Computed values

formula	symmetry	case	functional	remark	result
InP	F-43m	under a constant hydrostatic pressure of 4 GPa, in tension along [111], other stresses relaxed, stress and strain counted from the hydrostatic state	DFT (r2SCAN)	past the first instability in r2SCAN	volume change (at 17.5% tensile strain) 10.4 %; volume change (at 20% tensile strain) 12.7 %; volume change (at 22.5% tensile strain) 15.2 %
silicon(IV) oxide (SiO2)	P3_121, no. 152	α-quartz structure, in compression along [0001], other stresses relaxed	DFT (r2SCAN)	-	volume change (at 12% compressive strain) -4.7 %
Ga2O3	C2/m	β-gallia-type structure, axes b < c < a, β = 104°, in tension along [010], other stresses relaxed	DFT (r2SCAN)	-	volume change (at 1% tensile strain) 0.5 %; volume change (at 2.5% tensile strain) 1.1 %; volume change (at 5% tensile strain) 2.2 %; volume change (at 7.5% tensile strain) 3.2 %
carborundum (SiC)	F-43m, no. 216	in shear on (111) along [11-2], other stresses relaxed	DFT (r2SCAN)	-	volume change (at 42% shear strain) -4.7 %; volume change (at 45.5% shear strain) -5.7 %; volume change (at 49% shear strain) -6.9 %; volume change (at 52.5% shear strain) -9.0 %
tungsten monocarbide (WC)	P-6m2, no. 187	WC-type structure, in shear on (0001) along [1-100], other stresses relaxed	DFT (r2SCAN)	-	volume change (at 15.6% shear strain) 1.8 %; volume change (at 17.5% shear strain) 2.3 %; volume change (at 21% shear strain) 3.3 %
cobalt disilicide (CoSi2)	Fm-3m, no. 225	fluorite-type structure, in tension along [210], other stresses relaxed	DFT (r2SCAN)	-	volume change (at 1% tensile strain) 0.3 %; volume change (at 2.5% tensile strain) 0.8 %; volume change (at 5% tensile strain) 1.7 %; volume change (at 7.5% tensile strain) 2.6 %; volume change (at 10% tensile strain) 3.6 %
W	Im-3m	in shear on (110) along [1-10], other stresses relaxed	DFT (r2SCAN)	-	volume change (at 17.5% shear strain) 1.1 %; volume change (at 19.2% shear strain) 1.3 %; volume change (at 21% shear strain) 1.5 %
germanium (Ge)	Fd-3m, no. 227	under a constant hydrostatic pressure of 8 GPa, in tension along [100], other stresses relaxed, stress and strain counted from the hydrostatic state	DFT (r2SCAN)	past the first instability in r2SCAN	volume change (at 22.5% tensile strain) 9.8 %; volume change (at 23.5% tensile strain) 9.8 %; volume change (at 25% tensile strain) 9.9 %; volume change (at 27.5% tensile strain) 9.1 %
titanium disilicide (TiSi2)	Fddd, no. 70	C54 structure, axes b < a < c, in biaxial tension in (010), equal strains in the plane, free along its normal	DFT (r2SCAN)	past the first instability in r2SCAN	volume change (at 10% biaxial strain) 17.6 %; volume change (at 12% biaxial strain) 21.4 %; volume change (at 14% biaxial strain) 25.5 %; volume change (at 16% biaxial strain) 29.6 %; volume change (at 18% biaxial strain) 33.8 %; volume change (at 20% biaxial strain) 38.0 %
tantalum(III) nitride (TaN)	P-6m2, no. 187	WC-type structure, under a constant hydrostatic pressure of 8 GPa, in tension along [0001], other stresses relaxed, stress and strain counted from the hydrostatic state	DFT (r2SCAN)	-	volume change (at 1% tensile strain) 0.6 %; volume change (at 2.5% tensile strain) 1.6 %; volume change (at 5% tensile strain) 3.3 %; volume change (at 7.5% tensile strain) 5.1 %; volume change (at 10% tensile strain) 6.9 %; volume change (at 12.5% tensile strain) 8.8 %
elemental tantalum (Ta)	Im-3m, no. 229	in shear on (001) along [100], other stresses relaxed	DFT (r2SCAN)	-	volume change (at 1.4% shear strain) 0.0 %; volume change (at 3.5% shear strain) 0.0 %; volume change (at 7% shear strain) 0.1 %; volume change (at 10.5% shear strain) 0.3 %; volume change (at 14% shear strain) 0.6 %; volume change (at 17.5% shear strain) 1.0 %
titanium(III) nitride (TiN)	Fm-3m, no. 225	in tension along [211], other stresses relaxed	DFT (r2SCAN)	-	volume change (at 15% tensile strain) 8.6 %; volume change (at 17.5% tensile strain) 10.2 %; volume change (at 20% tensile strain) 11.8 %
elemental silicon (Si)	Fd-3m, no. 227	under a constant hydrostatic pressure of 4 GPa, in tension along [100], other stresses relaxed, stress and strain counted from the hydrostatic state	DFT (r2SCAN)	-	volume change (at 30% tensile strain) 8.3 %
lithium metatantalate (LiTaO3)	R3c, no. 161	LiNbO3-type structure, in compression along [0001], other stresses relaxed	DFT (r2SCAN)	past the first instability in r2SCAN	volume change (at 14% compressive strain) -5.9 %; volume change (at 16% compressive strain) -7.0 %; volume change (at 18% compressive strain) -8.2 %; volume change (at 20% compressive strain) -9.7 %; volume change (at 22% compressive strain) -11.8 %; volume change (at 24% compressive strain) -14.4 %
nickel monoaluminide (NiAl)	Pm-3m, no. 221	under a constant hydrostatic tension of 2 GPa, in tension along [111], other stresses relaxed, stress and strain counted from the hydrostatic state	DFT (r2SCAN)	past the first instability in r2SCAN	volume change (at 27.5% tensile strain) 14.8 %; volume change (at 30% tensile strain) 15.9 %
gallium mononitride (GaN)	P6_3mc, no. 186	wurtzite structure, in shear on (11-20) along [0001], other stresses relaxed	DFT (r2SCAN)	-	volume change (at 21% shear strain) -0.9 %; volume change (at 24.5% shear strain) -1.2 %; volume change (at 28% shear strain) -1.5 %; volume change (at 31.5% shear strain) -1.8 %